DFT results

Compound  Symmetry  System  Theory  Remark  Result
TiIrZnGa(110) surface  F-43m  film thickness 10.8 Å  HISS+SOC  -  WF 4.55 eV
FeNiGe  P-62m  -  PBEsol+DMFT  -  largest lasting magnetic moment of any d shell in the paramagnetic regime 1.806 μ_B; largest instantaneous d-electron local moment 2.309 μ_B; ratio of the quasiparticle effective mass to the band mass 4.311
Hf2CoSn(010) surface  P2_1/m  film thickness 7.2 Å  PBEsol  -  DOS within ~0.2 eV of EF 0.760 states/eV per atom
Sc3O  P63/mcm  neutral Sc vacancy, 24-atom cell, Sc-rich  HSE06  doubtful: it includes the strain energy of another functional's geometry  formation enthalpy 2.17 eV
Mg3Cu8Zn  Cm  Li-on-Cu substitution (site 3 of 4), site fraction 1/24  r²SCAN  -  cell length a 8.479 Å; unit-cell edge length b 4.873 Å; lattice constant c 8.459 Å; mean distance between the dopant and its 6 nearest neighbours 2.452 Å; volumetric strain based on volume per atom 0.393 %
YZr2Ga(110) surface  Cmcm  film thickness 8.3 Å  HSE06  -  WF 3.07 eV
Ga2Al2P3As(11-20) surface  P3m1  film thickness 3.9 Å  r2SCAN+D4  -  electron affinity (EA) 3.71 eV
Hf2SnS5Se  -  neutral Hf vacancy (next to 6 S) in a sheet, relative to the pure elements, supercell of 27 atoms  r²SCAN  -  formation enthalpy 7.59 eV